Relaxed structures from a DFT study of Cr on Zn's site in MgZn7Se8 (F-43m)

They can include metastable forms and reference structures, such as a clean host or a free molecule. Learned potentials proposed many of the starting structures, and made any amorphous part.

A periodic cell (CrMg4Se32Zn27, charge +4), relaxed in DD-RSH-CAM with forces of up to 0.11 eV/Å left:
64
Lattice="0 11.4043 0 -11.4043 0 0 0 0 11.4043" pbc="T T T"
Zn -8.562 2.843 0.007
Zn -2.841 2.834 0.003
Zn -0.02 5.706 0.003
Zn -5.698 11.391 0.01
Se -4.273 1.441 1.435
Se -9.954 1.46 1.448
Se -7.139 4.256 1.428
Se -1.438 4.277 1.437
Se -9.958 7.125 1.433
Se -4.239 7.161 1.442
Se -7.126 9.966 1.437
Se -1.438 9.966 1.442
Zn -11.402 2.844 2.848
Zn -5.76 2.822 2.819
Zn -8.585 5.634 2.812
Zn -2.829 5.744 2.829
Zn -5.658 8.568 2.823
Zn -0.005 8.555 2.832
Zn -8.567 11.396 2.833
Zn -2.843 11.398 2.838
Se -7.163 1.447 4.237
Se -1.44 7.163 4.245
Se -4.247 9.967 4.241
Se -1.436 1.45 4.277
Se -9.968 4.263 4.25
Se -9.961 9.967 4.272
Se -4.362 4.355 4.361
Se -7.05 7.039 4.357
Zn -8.594 2.815 5.633
Zn -2.84 8.572 5.648
Mg -5.714 0.005 5.682
Mg -11.4 5.714 5.703
Cr -5.701 5.705 5.69
Zn -0.013 11.383 5.691
Zn -2.823 2.822 5.766
Zn -8.581 8.575 5.757
Se -7.028 4.375 7.024
Se -4.367 7.037 7.041
Se -9.963 1.443 7.124
Se -4.255 1.439 7.139
Se -1.433 4.267 7.145
Se -7.145 9.97 7.136
Se -1.439 9.967 7.122
Se -9.955 7.162 7.161
Zn -5.645 2.809 8.587
Zn -0.017 2.842 8.552
Zn -2.826 5.645 8.579
Zn -8.59 5.758 8.591
Zn -5.765 8.582 8.579
Zn -0.011 8.559 8.562
Zn -8.558 11.386 8.553
Zn -2.86 11.403 8.555
Se -1.45 1.449 9.939
Se -9.941 9.952 9.949
Se -7.128 1.438 9.96
Se -4.24 4.241 9.955
Se -9.963 4.276 9.963
Se -1.437 7.13 9.962
Se -7.14 7.15 9.964
Se -4.279 9.968 9.957
Mg -11.394 0.007 11.389
Mg -5.688 5.692 11.396
Zn -8.561 8.544 11.398
Zn -2.844 8.564 11.401

A periodic cell (CrMg4Se32Zn27, charge -2), relaxed in DD-RSH-CAM:
64
Lattice="0 11.4043 0 -11.4043 0 0 0 0 11.4043" pbc="T T T"
Zn -5.708 0.001 -0.001
Zn -0.001 5.698 -0.001
Se -4.274 1.429 1.412
Se -9.942 1.464 1.44
Se -7.141 4.266 1.443
Se -1.423 4.28 1.423
Se -9.977 7.133 1.411
Se -4.244 7.163 1.449
Se -7.125 9.982 1.423
Se -1.444 9.964 1.441
Zn -8.546 0.005 2.843
Zn -2.843 0.013 2.84
Zn -5.682 2.867 2.833
Zn 0.001 2.858 2.845
Zn -8.541 5.724 2.834
Zn -2.849 5.697 2.849
Zn -11.392 8.567 2.837
Zn -5.71 8.554 2.851
Se -7.14 1.464 4.237
Se -9.944 4.265 4.236
Se -1.448 7.164 4.24
Se -4.244 9.956 4.243
Se -1.415 1.428 4.274
Se -4.278 4.284 4.277
Se -7.123 7.127 4.28
Se -9.977 9.993 4.272
Mg -5.693 0.009 5.692
Zn 0 0.001 5.706
Zn -8.556 2.85 5.696
Zn -2.835 2.866 5.683
Mg -11.397 5.713 5.691
Cr -5.732 5.672 5.73
Zn -8.542 8.572 5.681
Zn -2.849 8.555 5.707
Se -9.974 1.431 7.118
Se -4.238 1.462 7.14
Se -7.145 4.26 7.146
Se -1.443 4.265 7.14
Se -4.278 7.126 7.119
Se -9.945 7.169 7.14
Se -7.141 9.963 7.139
Se -1.423 9.982 7.123
Zn -8.537 0.015 8.535
Zn -2.843 0.003 8.545
Zn -11.39 2.87 8.535
Zn -2.836 5.723 8.539
Zn -5.682 8.57 8.537
Zn 0 8.561 8.547
Zn -5.696 2.848 8.558
Zn -8.557 5.71 8.556
Se -1.44 1.464 9.94
Se -4.237 4.265 9.944
Se -7.139 7.169 9.942
Se -9.942 9.965 9.941
Se -7.121 1.431 9.974
Se -9.974 4.286 9.973
Se -1.416 7.131 9.977
Se -4.275 9.992 9.975
Mg -11.396 0.011 11.394
Zn -8.537 2.87 11.39
Zn -2.842 2.858 11.402
Mg -5.693 5.713 11.396
Zn -8.546 8.563 11.401
Zn -2.843 8.566 11.391

A periodic cell (CrMg4Se32Zn27, charge -2, net moment 4 μB), relaxed in DD-RSH-CAM:
64
Lattice="0 11.4043 0 -11.4043 0 0 0 0 11.4043" pbc="T T T"
Se -4.269 1.419 1.403
Se -9.945 1.461 1.442
Se -7.142 4.265 1.445
Se -1.41 4.279 1.41
Se -9.987 7.137 1.403
Se -4.244 7.163 1.446
Se -7.127 9.995 1.41
Se -1.442 9.965 1.44
Zn -8.544 0.007 2.849
Zn -2.845 0.009 2.844
Zn -11.4 2.861 2.85
Zn -5.669 2.866 2.84
Zn -8.541 5.736 2.84
Zn -2.849 5.685 2.848
Zn -11.396 8.562 2.842
Zn -5.721 8.556 2.849
Se -7.143 1.465 4.241
Se -4.217 4.232 4.216
Se -9.941 4.263 4.241
Se -7.175 7.188 4.218
Se -1.446 7.163 4.242
Se -4.244 9.959 4.243
Se -1.405 1.419 4.268
Se -9.987 10.002 4.268
Mg -5.694 0.01 5.693
Zn 0.001 0.003 5.702
Zn -8.551 2.855 5.718
Zn -2.841 2.865 5.669
Mg -11.396 5.712 5.692
Cr -5.718 5.687 5.715
Zn -8.542 8.566 5.669
Zn -2.849 8.556 5.719
Se -9.987 1.418 7.123
Se -4.242 1.465 7.142
Se -1.445 4.264 7.141
Se -9.942 7.164 7.142
Se -7.142 9.961 7.14
Se -1.411 9.995 7.125
Se -7.193 4.212 7.193
Se -4.218 7.188 7.172
Zn -8.538 0.009 8.536
Zn -2.85 0.006 8.543
Zn -11.396 2.869 8.536
Zn -2.841 5.736 8.539
Zn -11.4 8.556 8.544
Zn -5.67 8.565 8.539
Zn -5.719 2.854 8.551
Zn -8.551 5.688 8.55
Se -1.443 1.461 9.944
Se -4.242 4.263 9.941
Se -7.143 7.164 9.94
Se -9.945 9.963 9.944
Se -7.125 1.418 9.987
Se -9.987 4.282 9.986
Se -1.405 7.137 9.986
Se -4.269 10.001 9.985
Mg -11.396 0.01 11.395
Zn -5.704 0.003 11.402
Zn -8.538 2.869 11.396
Zn -2.85 2.861 11.399
Mg -5.694 5.712 11.394
Zn 0.001 5.703 11.402
Zn -8.544 8.556 11.398
Zn -2.845 8.562 11.396

A periodic cell (CrMg4Se32Zn27, charge +4, net moment 4 μB), relaxed in DD-RSH-CAM:
64
Lattice="0 11.4043 0 -11.4043 0 0 0 0 11.4043" pbc="T T T"
Zn -0.006 5.688 0.004
Zn -2.853 8.551 0.007
Zn -5.715 11.398 0.004
Se -4.272 1.427 1.425
Se -7.151 4.253 1.419
Se -1.432 4.278 1.426
Se -9.977 7.132 1.425
Se -4.245 7.159 1.442
Se -7.125 9.972 1.426
Se -1.445 9.958 1.444
Se -9.946 1.458 1.451
Zn -5.774 2.799 2.8
Zn -0.011 2.835 2.846
Zn -8.605 5.629 2.799
Zn -2.85 5.719 2.832
Zn -5.685 8.554 2.832
Zn -8.569 11.393 2.846
Zn -0.018 8.549 2.852
Zn -2.855 11.385 2.852
Se -7.159 1.439 4.242
Se -9.965 4.245 4.242
Se -1.461 7.153 4.245
Se -4.251 9.942 4.245
Se -1.44 1.436 4.275
Se -4.347 4.284 4.266
Se -7.122 7.057 4.264
Se -9.967 9.964 4.275
Mg -5.696 0.002 5.696
Zn -8.571 2.833 5.659
Zn -2.851 2.832 5.733
Mg -11.402 5.708 5.696
Cr -5.63 5.776 5.714
Zn -8.572 8.553 5.733
Zn -2.823 8.58 5.681
Zn -0.006 11.398 5.693
Se -7.073 4.331 7.049
Se -9.961 1.443 7.117
Se -1.442 4.253 7.138
Se -7.15 9.961 7.138
Se -1.416 9.987 7.128
Se -4.248 1.45 7.152
Se -9.954 7.156 7.152
Se -4.229 7.172 7.218
Zn -5.679 2.843 8.549
Zn -0.011 2.842 8.549
Zn -8.56 5.725 8.549
Zn -8.562 11.392 8.549
Zn -2.85 0.003 8.553
Zn -2.801 5.631 8.609
Zn -11.4 8.554 8.553
Zn -5.772 8.601 8.608
Se -1.448 1.457 9.945
Se -9.947 9.956 9.945
Se -7.123 1.443 9.952
Se -4.248 4.24 9.957
Se -9.961 4.28 9.952
Se -1.414 7.136 9.978
Se -7.163 7.155 9.957
Se -4.268 9.989 9.978
Mg -11.4 0.004 11.397
Zn -8.566 2.837 11.4
Zn -2.851 2.837 11.403
Mg -5.697 5.707 11.391
Zn -8.566 8.553 11.402

A periodic cell (CrMg4Se32Zn27, charge -2, net moment 6 μB), relaxed in DD-RSH-CAM with forces of up to 0.12 eV/Å left:
64
Lattice="0 11.4043 0 -11.4043 0 0 0 0 11.4043" pbc="T T T"
Zn -2.857 2.849 -0.001
Zn -5.711 11.4 0
Se -4.275 1.41 1.409
Se -9.955 1.45 1.442
Se -7.152 4.253 1.443
Se -1.416 4.267 1.411
Se -9.994 7.13 1.407
Se -4.249 7.154 1.443
Se -7.137 9.986 1.412
Se -1.447 9.958 1.443
Zn -2.852 -0.001 2.847
Zn -5.682 2.852 2.842
Zn -8.554 5.723 2.84
Zn -2.852 5.676 2.846
Zn -5.728 8.551 2.846
Zn -0.001 8.554 2.846
Zn -8.554 11.402 2.85
Zn -0.003 2.849 2.851
Se -7.155 1.45 4.244
Se -9.954 4.249 4.244
Se -4.213 4.211 4.209
Se -7.194 7.19 4.208
Se -1.45 7.154 4.245
Se -4.25 9.952 4.245
Se -1.412 1.411 4.269
Se -9.994 9.994 4.268
Mg -5.7 0.001 5.696
Zn -8.558 2.846 5.724
Zn -2.846 2.852 5.676
Mg -11.403 5.702 5.696
Cr -5.707 5.698 5.703
Zn -8.553 8.56 5.673
Zn -2.852 8.551 5.723
Zn -0.005 11.401 5.706
Se -9.991 1.412 7.129
Se -4.248 1.45 7.149
Se -1.448 4.253 7.147
Se -9.953 7.155 7.147
Se -7.15 9.955 7.145
Se -1.417 9.986 7.132
Se -7.193 4.208 7.189
Se -4.213 7.19 7.191
Zn 0 2.857 8.543
Zn -8.555 5.677 8.549
Zn -0.001 8.547 8.548
Zn -5.679 8.56 8.549
Zn -8.546 11.402 8.541
Zn -2.855 11.402 8.549
Zn -5.727 2.846 8.552
Zn -2.844 5.723 8.551
Se -4.248 4.249 9.949
Se -7.154 7.155 9.948
Se -9.954 9.955 9.949
Se -7.133 1.412 9.986
Se -1.448 1.45 9.951
Se -9.99 4.272 9.984
Se -1.411 7.131 9.989
Se -4.273 9.993 9.989
Mg -11.403 -0.001 11.398
Zn -8.547 2.857 11.398
Mg -5.701 5.702 11.396
Zn -0.002 5.693 11.402
Zn -8.554 8.547 11.401
Zn -2.85 8.555 11.4

A periodic cell (CrMg4Se32Zn27, charge +2, net moment 2 μB), relaxed in DD-RSH-CAM with forces of up to 0.14 eV/Å left:
64
Lattice="0 11.4043 0 -11.4043 0 0 0 0 11.4043" pbc="T T T"
Zn -2.848 2.837 -0.001
Zn -8.567 8.556 0
Zn -2.849 8.555 0.004
Se -4.272 1.422 1.428
Se -7.155 4.249 1.417
Se -1.434 4.277 1.429
Se -9.981 7.131 1.429
Se -4.25 7.154 1.44
Se -7.126 9.969 1.429
Se -1.445 9.959 1.446
Se -9.948 1.456 1.453
Zn -5.774 2.796 2.793
Zn -0.016 2.835 2.843
Zn -8.606 5.63 2.795
Zn -2.847 5.725 2.827
Zn -5.679 8.557 2.827
Zn -0.015 8.551 2.848
Zn -8.569 11.388 2.843
Zn -2.853 11.389 2.848
Se -7.158 1.433 4.247
Se -9.97 4.246 4.247
Se -1.443 1.432 4.276
Se -4.354 4.278 4.26
Se -7.124 7.05 4.262
Se -1.464 7.148 4.25
Se -4.255 9.941 4.25
Se -9.972 9.96 4.276
Zn -11.399 0.004 5.697
Zn -8.571 2.833 5.657
Zn -2.851 2.832 5.73
Mg -0.004 5.711 5.694
Cr -5.622 5.78 5.717
Zn -8.571 8.553 5.73
Zn -2.819 8.585 5.678
Mg -5.693 11.4 5.694
Se -7.074 4.33 7.046
Se -9.962 1.442 7.118
Se -1.447 4.255 7.141
Se -7.149 9.957 7.141
Se -1.417 9.987 7.128
Se -4.254 1.446 7.152
Se -9.957 7.149 7.152
Se -4.228 7.178 7.227
Zn -8.563 0.001 8.546
Zn -11.403 2.842 8.546
Zn -5.677 2.845 8.549
Zn -8.559 5.727 8.549
Zn -2.846 0.001 8.552
Zn -2.8 5.639 8.612
Zn -11.403 8.558 8.552
Zn -5.766 8.605 8.613
Se -1.447 1.455 9.948
Se -9.949 9.956 9.948
Se -7.124 1.439 9.953
Se -4.252 4.242 9.962
Se -9.965 4.28 9.953
Se -1.412 7.136 9.986
Se -7.161 7.151 9.962
Se -4.268 9.991 9.987
Mg -11.4 0.003 11.397
Zn -5.721 0.004 11.4
Zn -8.568 2.836 11.383
Zn -11.399 5.684 11.399
Mg -5.694 5.71 11.393
